1. orthorhombic Li3AgS2 (Ibam): Boltzmann equation in r2SCAN share of the lattice thermal conductivity that is tunnelling between modes at 300 K by the Boltzmann equation in r2SCAN 9.95 %, ratio of the best direction's lattice thermal conductivity to the worst's at 300 K by the Boltzmann equation in r2SCAN 1.64, lattice thermal conductivity in its worst direction at 300 K by the Boltzmann equation in r2SCAN 2.16 W/(m K), mean width of the phonons, as a share of their frequency, at 300 K by the Boltzmann equation in r2SCAN 3.23 %, mean lattice thermal conductivity in r2SCAN at 300 K 2.7 W/(m K)
2. rhombohedral Ni2InNbO6 (R3), gap: HSE06, wavelength: 589, thickness: 500: r2SCAN+U with independent particles and HSE06's gap, where absorption reaches 1 per μm (remark: by direct transitions alone, 0.40 eV above the indirect gap) photon energy at which absorption reaches 1 per μm 4.31 eV